Calculated properties

formula  symmetry  system  method  result  observed
MgSn5  P-62m  +2.25% uniaxial strain along [0001]  PBEsol  density of states within about 0.2 eV of the Fermi level 0.500 states/eV per atom; uniaxial stress, positive in tension 1.483 GPa  -
PdNi3Ru4P4  P-43m  -  SevenNet-0 (machine-learned potential)  formation energy -0.47 eV per atom  -
SrAg2GeSi  I4mm  -  HSE06  density of states within about 0.2 eV of the Fermi level 0.264 states/eV per atom  -
PtNiSi4  P4/mmm  -  PBEsol+DMFT  largest lasting moment of a d shell in the paramagnet 0.038 μB; largest instantaneous moment of a d shell 0.980 μB; mass enhancement of the quasiparticles 1.030  -
potassium peroxide  C2/m  -  r²SCAN  density 2.363 g/cm³; mean distance to the nearest neighbour 2.039 Å; lattice constant a 7.398 Å; lattice constant b 4.876 Å; lattice constant c 4.765 Å; β of the conventional cell 115.7 °  KO (Cmce): density 2.4 g/cm³
SnZn2Se4  P-42m  -  r²SCAN  lattice constant a 5.668 Å; lattice constant c 5.571 Å; density 5.245 g/cm³; mean distance to the nearest neighbour 2.480 Å; mean distance from Se to its 3 nearest neighbours 2.497 Å  -
Rh3Ir  I4/mmm  -  r²SCAN  phonon-limited resistivity at 300 K 6.3 μΩ cm  -
Sc3Zn2Ga  P-3m1  -1.6% biaxial strain in the (0001) plane  HSE06  lowest optical phonon at the zone centre (negative if imaginary) 107.1 cm⁻¹  -
TiZrTa2N4  P3m1  -  r²SCAN  volume 10.7 Å³ per atom  -
Al5P2As3  Imm2  -  OFR2  formation energy -0.59 eV per atom  -
CuPt2Mg3  Cmmm  -  mBEEF  density of states within about 0.2 eV of the Fermi level 0.322 states/eV per atom  -
Y4MgZn  P4/mmm  -  rSCAN  density of states within about 0.2 eV of the Fermi level 1.254 states/eV per atom  -